Relaxed structures from a DFT study of interstitial Ta at the perfect screw dislocation in Si (Fd-3m)

They can include metastable forms and reference structures, such as a clean host or a free molecule. Learned potentials proposed many of the starting structures, and made any amorphous part.

The defect in the dipole's cell (Si576Ta, charge +1), relaxed in r2SCAN:
577
Lattice="20.3435 -18.8596 1.9249 19.8426 18.8596 -1.9245 0 0 15.3992" pbc="T T T"
Si 28.887 9.822 -0.947
Si 13.284 8.962 -0.7
Si 26.655 9.074 -0.729
Si 13.279 6.608 -0.632
Si 15.503 9.771 -0.562
Si 24.41 13.005 -0.571
Si 17.764 5.878 -0.463
Si 24.439 5.924 -0.527
Si 19.972 9.039 -0.493
Si 22.194 9.842 -0.532
Si 15.504 12.128 -0.536
Si 22.186 12.201 -0.482
Si 19.984 6.682 -0.448
Si 17.721 12.931 -0.447
Si 17.796 3.524 -0.319
Si 17.706 15.286 -0.313
Si 19.914 16.103 -0.29
Si 15.743 0.369 -0.026
Si 39.064 0.389 0
Si 19.844 18.455 -0.046
Si 13.576 -0.449 0.051
Si 5.593 0.439 0.081
Si 28.761 0.551 0.305
Si 24.635 -3.513 0.389
Si 13.505 -2.808 0.361
Si 5.482 2.783 0.359
Si 34.529 3.481 0.4
Si 26.856 -2.708 0.53
Si 32.311 2.666 0.525
Si 11.319 -3.698 0.646
Si 7.715 3.504 0.608
Si 11.305 -6.017 0.722
Si 7.707 5.878 0.702
Si 29.144 -6.691 0.835
Si 30.006 6.695 0.871
Si 30.017 9.049 0.936
Si 9.053 -6.68 1.049
Si 9.922 6.644 1.048
Si 9.922 9.005 0.968
Si 31.375 -5.968 1.177
Si 27.761 6.007 1.178
Si 12.162 9.735 1.19
Si 25.546 9.847 1.246
Si 31.394 -3.62 1.265
Si 27.75 3.686 1.251
Si 14.407 5.852 1.347
Si 25.544 12.212 1.305
Si 6.758 -2.664 1.382
Si 12.205 2.68 1.35
Si 16.632 6.646 1.437
Si 23.328 6.703 1.412
Si 16.624 9.002 1.384
Si 23.319 9.061 1.377
Si 18.845 9.804 1.433
Si 14.382 12.895 1.381
Si 4.54 -3.49 1.504
Si 33.597 -2.808 1.515
Si 25.568 2.794 1.536
Si 14.425 3.492 1.494
Si 21.108 5.902 1.486
Si 18.834 12.16 1.476
Si 21.052 12.966 1.468
Si 10.287 -0.547 1.604
Si 18.922 2.738 1.642
Si 21.136 3.546 1.623
Si 21.021 15.32 1.611
Si 33.552 -0.458 1.806
Si 23.339 -0.381 1.923
Si 2.192 0.414 1.908
Si 12.407 0.356 1.885
Si 19.002 0.388 1.914
Si 25.503 0.436 1.853
Si 35.751 0.362 1.913
Si 16.791 -0.426 1.96
Si 6.671 -0.339 2.03
Si 19.157 -16.12 2.181
Si 21.368 -15.306 2.202
Si 21.272 -3.54 2.204
Si 16.834 -2.78 2.188
Si 23.48 -2.725 2.247
Si 21.344 -12.951 2.334
Si 19.085 -6.699 2.338
Si 21.302 -5.894 2.347
Si 14.621 -3.584 2.292
Si 35.666 2.706 2.268
Si 4.357 3.572 2.285
Si 16.882 -12.215 2.378
Si 23.562 -12.151 2.407
Si 16.873 -9.857 2.427
Si 23.559 -9.794 2.439
Si 19.095 -9.055 2.382
Si 14.631 -5.938 2.423
Si 14.659 -13.016 2.473
Si 25.782 -6.638 2.507
Si 10.153 -2.77 2.513
Si 12.412 -9.081 2.631
Si 25.779 -8.992 2.574
Si 12.416 -6.734 2.635
Si 28.028 -3.512 2.559
Si 31.161 3.491 2.568
Si 28.018 -5.877 2.69
Si 8.81 2.867 2.656
Si 31.155 5.858 2.707
Si 28.79 0.573 2.771
Si 8.708 0.561 2.932
Si 28.889 9.84 2.912
Si 7.932 -5.864 3.04
Si 11.057 5.847 3.043
Si 32.518 -6.784 3.106
Si 30.255 -2.829 3.139
Si 28.919 2.87 3.085
Si 7.944 -3.495 3.157
Si 11.06 3.481 3.184
Si 13.279 6.637 3.237
Si 26.666 6.712 3.168
Si 13.271 9.002 3.176
Si 26.664 9.072 3.151
Si 24.445 5.928 3.337
Si 15.502 9.773 3.296
Si 22.192 9.835 3.316
Si 15.494 12.127 3.321
Si 24.408 12.995 3.269
Si 34.724 -3.611 3.423
Si 17.758 5.871 3.387
Si 19.979 6.675 3.399
Si 19.971 9.031 3.355
Si 22.186 12.192 3.365
Si 17.711 12.935 3.411
Si 3.389 -2.721 3.488
Si 15.567 2.702 3.475
Si 17.784 3.514 3.527
Si 24.471 3.572 3.468
Si 17.679 15.291 3.549
Si 36.928 -2.792 3.552
Si 22.259 2.766 3.571
Si 19.894 16.105 3.572
Si 26.78 -0.333 3.724
Si 3.234 -0.381 3.825
Si 36.888 -0.44 3.795
Si 15.611 0.36 3.832
Si 32.531 0.363 3.809
Si 39.088 0.384 3.844
Si 19.828 18.455 3.839
Si 30.426 -0.605 3.904
Si 13.385 -0.456 3.933
Si 20.126 -0.398 3.87
Si 5.401 0.436 3.901
Si 22.326 0.418 3.852
Si 22.49 -16.096 4.103
Si 18.036 -15.34 4.142
Si 17.955 -3.564 4.127
Si 20.168 -2.75 4.105
Si 24.625 -3.491 4.226
Si 13.491 -2.8 4.21
Si 5.467 2.794 4.212
Si 18.008 -12.984 4.281
Si 24.682 -12.934 4.335
Si 20.227 -12.178 4.269
Si 20.218 -9.821 4.309
Si 22.441 -9.018 4.349
Si 15.756 -6.721 4.335
Si 22.433 -6.659 4.295
Si 17.974 -5.919 4.258
Si 26.838 -2.665 4.327
Si 34.527 3.492 4.252
Si 13.541 -12.234 4.443
Si 15.758 -9.078 4.368
Si 24.655 -5.853 4.386
Si 32.312 2.681 4.393
Si 26.906 -12.156 4.505
Si 13.539 -9.881 4.507
Si 26.903 -9.802 4.515
Si 11.258 -3.521 4.461
Si 7.654 3.684 4.495
Si 11.265 -5.895 4.559
Si 7.665 6.003 4.568
Si 29.134 -6.696 4.679
Si 30.024 6.659 4.699
Si 29.132 -9.053 4.759
Si 9.921 9.024 4.817
Si 30.021 9.022 4.772
Si 9.048 -6.659 4.91
Si 9.918 6.665 4.894
Si 31.387 -6.042 4.997
Si 31.399 -3.73 5.032
Si 27.815 5.879 5.043
Si 27.84 3.501 5.138
Si 12.14 9.796 5.075
Si 25.533 9.866 5.096
Si 6.77 -2.695 5.201
Si 12.215 2.649 5.228
Si 14.409 5.833 5.195
Si 16.626 9 5.236
Si 23.314 9.063 5.228
Si 25.531 12.222 5.159
Si 14.368 12.896 5.242
Si 4.55 -3.506 5.341
Si 33.579 -2.844 5.334
Si 14.434 3.47 5.348
Si 21.1 5.905 5.334
Si 16.632 6.641 5.29
Si 23.318 6.706 5.262
Si 18.849 9.802 5.281
Si 18.842 12.159 5.321
Si 21.062 12.968 5.314
Si 25.608 2.782 5.395
Si 8.689 0.531 5.453
Si 18.913 2.738 5.486
Si 21.125 3.55 5.466
Si 21.037 15.325 5.452
Si 33.661 -0.495 5.652
Si 6.569 -0.372 5.734
Si 18.98 0.386 5.735
Si 25.771 0.446 5.715
Si 16.787 -0.431 5.76
Si 23.522 -0.367 5.785
Si 2.193 0.413 5.813
Si 35.814 0.358 5.769
Si 12.302 0.325 5.879
Si 19.162 -16.126 6.03
Si 16.827 -2.782 6.027
Si 21.374 -15.315 6.051
Si 14.616 -3.59 6.136
Si 21.297 -3.525 6.062
Si 23.517 -2.712 6.11
Si 35.667 2.699 6.113
Si 4.354 3.574 6.143
Si 21.35 -12.959 6.183
Si 16.884 -12.207 6.23
Si 19.1 -9.046 6.234
Si 19.094 -6.689 6.192
Si 21.315 -5.882 6.199
Si 14.663 -13.009 6.331
Si 23.569 -12.156 6.258
Si 16.878 -9.849 6.279
Si 23.56 -9.8 6.288
Si 25.776 -6.656 6.35
Si 14.631 -5.944 6.263
Si 30.35 -0.566 6.338
Si 12.408 -9.083 6.45
Si 25.787 -9.018 6.417
Si 12.408 -6.726 6.435
Si 27.961 -3.502 6.356
Si 8.82 2.754 6.361
Si 31.157 3.507 6.434
Si 27.996 -5.866 6.525
Si 10.163 -2.88 6.507
Si 31.147 5.874 6.568
Si 28.889 9.818 6.75
Si 30.19 -2.849 6.804
Si 10.267 -0.575 6.783
Si 7.915 -5.858 6.9
Si 11.04 5.846 6.883
Si 32.472 -6.694 7.011
Si 7.914 -3.493 7.037
Si 11.029 3.478 7.004
Si 26.662 6.711 6.97
Si 13.278 8.974 7.004
Si 26.66 9.064 6.974
Si 28.984 2.737 7.068
Si 13.275 6.615 7.072
Si 15.499 9.775 7.144
Si 24.412 13.007 7.128
Si 17.765 5.877 7.239
Si 24.444 5.921 7.174
Si 19.974 9.037 7.208
Si 22.196 9.842 7.168
Si 15.498 12.134 7.172
Si 22.189 12.2 7.217
Si 34.673 -3.619 7.262
Si 3.413 -2.721 7.327
Si 15.584 2.706 7.333
Si 24.461 3.566 7.305
Si 19.984 6.681 7.252
Si 17.719 12.931 7.253
Si 36.885 -2.79 7.421
Si 32.304 0.358 7.429
Si 22.248 2.764 7.406
Si 17.794 3.523 7.38
Si 17.694 15.285 7.383
Si 19.906 16.103 7.407
Si 22.312 0.412 7.641
Si 13.573 -0.451 7.75
Si 3.372 -0.378 7.683
Si 20.098 -0.401 7.688
Si 36.851 -0.439 7.684
Si 15.739 0.365 7.672
Si 39.047 0.385 7.716
Si 19.846 18.455 7.655
Si 26.844 -0.33 7.774
Si 5.596 0.442 7.782
Si 20.158 -2.751 7.948
Si 29.072 0.5 7.936
Si 22.483 -16.092 7.966
Si 18.035 -15.34 7.989
Si 17.945 -3.561 7.972
Si 18.008 -12.985 8.129
Si 20.227 -12.179 8.116
Si 22.438 -6.658 8.147
Si 17.967 -5.916 8.106
Si 24.655 -3.493 8.091
Si 13.504 -2.809 8.06
Si 5.484 2.786 8.059
Si 34.514 3.466 8.097
Si 24.686 -12.929 8.196
Si 20.221 -9.822 8.157
Si 15.754 -9.074 8.218
Si 22.442 -9.017 8.197
Si 15.747 -6.718 8.185
Si 24.663 -5.855 8.236
Si 26.881 -2.679 8.224
Si 32.287 2.657 8.242
Si 13.532 -12.216 8.294
Si 11.318 -3.699 8.346
Si 7.717 3.51 8.307
Si 26.903 -12.126 8.404
Si 13.527 -9.854 8.354
Si 26.905 -9.773 8.393
Si 11.305 -6.018 8.422
Si 7.709 5.886 8.401
Si 29.124 -6.653 8.523
Si 29.143 -9.025 8.61
Si 30.013 6.679 8.555
Si 30.018 9.037 8.628
Si 9.053 -6.683 8.747
Si 9.924 6.656 8.745
Si 9.922 9.023 8.662
Si 31.314 -5.818 8.891
Si 31.257 -3.375 8.909
Si 27.773 3.637 8.934
Si 27.775 5.97 8.876
Si 12.151 9.785 8.874
Si 25.547 9.847 8.942
Si 12.205 2.679 9.048
Si 14.409 5.846 9.04
Si 25.545 12.212 9.003
Si 6.761 -2.663 9.08
Si 16.631 6.647 9.137
Si 23.327 6.704 9.108
Si 16.624 9.004 9.084
Si 23.32 9.061 9.075
Si 18.846 9.805 9.13
Si 14.371 12.934 9.075
Si 4.544 -3.489 9.201
Si 33.559 -2.804 9.193
Si 25.578 2.786 9.235
Si 14.426 3.488 9.19
Si 21.107 5.902 9.183
Si 18.838 12.16 9.172
Si 21.056 12.966 9.164
Si 10.287 -0.548 9.304
Si 18.92 2.736 9.338
Si 21.133 3.545 9.316
Si 21.026 15.319 9.302
Si 33.543 -0.486 9.395
Ta 31.033 -0.728 9.571
Si 23.378 -0.382 9.615
Si 2.194 0.416 9.607
Si 12.407 0.355 9.583
Si 18.997 0.386 9.604
Si 25.559 0.429 9.555
Si 35.717 0.403 9.63
Si 16.788 -0.43 9.654
Si 6.676 -0.338 9.728
Si 19.144 -16.123 9.888
Si 21.359 -15.308 9.906
Si 21.279 -3.539 9.905
Si 16.833 -2.782 9.885
Si 23.492 -2.725 9.95
Si 21.34 -12.953 10.035
Si 19.086 -6.7 10.038
Si 21.305 -5.894 10.047
Si 14.62 -3.586 9.991
Si 35.629 2.735 9.993
Si 4.359 3.574 9.985
Si 16.874 -12.223 10.078
Si 23.56 -12.151 10.108
Si 16.87 -9.862 10.126
Si 23.558 -9.793 10.139
Si 19.093 -9.057 10.082
Si 14.631 -5.941 10.121
Si 14.646 -13.025 10.173
Si 25.774 -6.634 10.211
Si 10.153 -2.771 10.213
Si 12.412 -9.088 10.328
Si 25.778 -8.988 10.276
Si 12.415 -6.739 10.334
Si 28.004 -3.52 10.26
Si 31.135 3.5 10.278
Si 28.011 -5.883 10.403
Si 8.813 2.869 10.354
Si 31.138 5.863 10.412
Si 8.711 0.563 10.631
Si 28.89 9.834 10.606
Si 7.933 -5.865 10.738
Si 28.837 0.495 10.731
Si 11.058 5.851 10.738
Si 32.496 -6.711 10.789
Si 28.91 2.826 10.793
Si 13.274 9.004 10.846
Si 26.664 9.067 10.844
Si 7.945 -3.496 10.856
Si 11.062 3.484 10.88
Si 13.282 6.64 10.919
Si 26.666 6.706 10.854
Si 24.442 5.928 11.031
Si 15.499 9.79 10.987
Si 22.192 9.836 11.014
Si 15.493 12.15 11.014
Si 24.408 12.996 10.966
Si 34.703 -3.564 11.129
Si 30.124 -2.716 11.057
Si 17.758 5.869 11.084
Si 19.978 6.676 11.096
Si 19.971 9.032 11.053
Si 22.187 12.193 11.063
Si 17.716 12.942 11.101
Si 36.922 -2.782 11.244
Si 3.393 -2.72 11.182
Si 15.567 2.7 11.172
Si 17.784 3.513 11.224
Si 24.461 3.573 11.157
Si 17.695 15.297 11.235
Si 22.251 2.766 11.262
Si 19.906 16.107 11.26
Si 3.241 -0.38 11.52
Si 26.759 -0.386 11.459
Si 36.875 -0.434 11.498
Si 15.611 0.358 11.529
Si 22.31 0.415 11.524
Si 39.082 0.39 11.533
Si 19.834 18.457 11.526
Si 13.384 -0.457 11.631
Si 20.115 -0.402 11.554
Si 5.406 0.436 11.598
Si 32.291 0.423 11.585
Si 22.491 -16.094 11.802
Si 17.952 -3.567 11.825
Si 20.164 -2.753 11.801
Si 18.019 -15.342 11.85
Si 24.62 -3.503 11.938
Si 13.49 -2.801 11.909
Si 5.471 2.794 11.909
Si 17.997 -12.986 11.984
Si 24.684 -12.932 12.035
Si 20.22 -12.182 11.97
Si 20.213 -9.825 12.01
Si 15.753 -6.725 12.034
Si 22.427 -6.666 11.998
Si 17.971 -5.923 11.957
Si 34.468 3.476 11.984
Si 13.529 -12.241 12.145
Si 15.753 -9.083 12.067
Si 22.436 -9.023 12.05
Si 24.648 -5.862 12.095
Si 26.845 -2.705 12.069
Si 26.908 -12.151 12.204
Si 13.535 -9.886 12.207
Si 26.907 -9.796 12.216
Si 11.257 -3.523 12.16
Si 30.196 -0.538 12.223
Si 32.206 2.729 12.164
Si 7.657 3.683 12.193
Si 11.264 -5.897 12.258
Si 7.668 6.002 12.266
Si 29.143 -6.687 12.389
Si 30.01 6.664 12.406
Si 29.138 -9.046 12.461
Si 9.928 9.021 12.516
Si 30.014 9.025 12.473
Si 9.048 -6.663 12.606
Si 9.921 6.663 12.591
Si 31.392 -6.004 12.704
Si 27.799 5.884 12.738
Si 31.442 -3.677 12.807
Si 27.804 3.508 12.824
Si 12.159 9.77 12.75
Si 25.532 9.868 12.789
Si 6.77 -2.696 12.9
Si 12.216 2.65 12.926
Si 14.409 5.836 12.886
Si 16.625 9.003 12.927
Si 23.313 9.065 12.926
Si 25.53 12.223 12.856
Si 14.381 12.923 12.936
Si 4.549 -3.506 13.038
Si 14.435 3.472 13.043
Si 21.099 5.906 13.032
Si 16.632 6.643 12.984
Si 23.317 6.708 12.959
Si 18.848 9.805 12.977
Si 18.841 12.162 13.017
Si 21.062 12.969 13.012
Si 33.613 -2.783 13.065
Si 25.579 2.775 13.084
Si 21.038 15.326 13.149
Si 8.69 0.531 13.152
Si 18.911 2.738 13.183
Si 21.123 3.551 13.163
Si 33.632 -0.422 13.316
Si 6.57 -0.372 13.433
Si 18.978 0.386 13.428
Si 25.676 0.428 13.381
Si 16.785 -0.43 13.457
Si 23.454 -0.379 13.466
Si 2.198 0.414 13.503
Si 35.809 0.373 13.46
Si 12.305 0.325 13.578
Si 19.161 -16.122 13.73
Si 21.375 -15.314 13.749
Si 16.824 -2.781 13.725
Si 14.614 -3.591 13.835
Si 21.282 -3.534 13.761
Si 23.497 -2.721 13.811
Si 35.67 2.71 13.815
Si 4.356 3.571 13.84
Si 21.349 -12.959 13.882
Si 16.867 -12.219 13.933
Si 19.091 -9.055 13.935
Si 19.085 -6.697 13.892
Si 21.304 -5.891 13.9
Si 14.638 -13.019 14.039
Si 23.569 -12.158 13.957
Si 16.868 -9.859 13.979
Si 23.56 -9.802 13.988
Si 14.629 -5.946 13.962
Si 25.788 -9.023 14.12
Si 12.406 -6.728 14.135
Si 25.779 -6.662 14.055
Si 28.007 -3.523 14.107
Si 8.821 2.754 14.061
Si 12.403 -9.085 14.15
Si 28.007 -5.886 14.247
Si 10.162 -2.88 14.207
Si 31.094 3.535 14.187
Si 31.123 5.892 14.288
Si 10.269 -0.575 14.482
Si 7.915 -5.859 14.598
Si 30.436 -0.643 14.615
Si 11.041 5.844 14.582
Si 32.51 -6.738 14.682
Si 7.913 -3.494 14.736
Si 30.266 -2.954 14.672
Si 11.03 3.477 14.703
Si 26.652 6.724 14.664
Si 28.903 2.763 14.773
Si 34.722 -3.579 14.988
Si 3.413 -2.723 15.025
Si 15.583 2.712 15.034
Si 24.453 3.569 15.002
Si 36.931 -2.782 15.109
Si 22.241 2.766 15.105
Si 32.479 0.347 15.285
Si 22.286 0.414 15.341
Si 3.368 -0.379 15.38
Si 20.081 -0.402 15.388
Si 26.658 -0.384 15.415
Si 36.877 -0.434 15.366
Si 20.15 -2.752 15.648
Si 22.487 -16.093 15.662
Si 18.038 -15.334 15.687
Si 17.939 -3.562 15.672
Si 18.009 -12.982 15.827
Si 20.228 -12.179 15.814
Si 22.43 -6.667 15.846
Si 17.962 -5.918 15.806
Si 24.686 -12.934 15.894
Si 20.218 -9.824 15.856
Si 15.749 -9.077 15.919
Si 22.439 -9.023 15.897
Si 15.743 -6.72 15.885
Si 24.653 -5.87 15.937
Si 13.518 -12.217 16.004
Si 26.901 -12.137 16.103
Si 13.521 -9.855 16.056
Si 26.903 -9.788 16.093
Si 29.14 -9.051 16.314
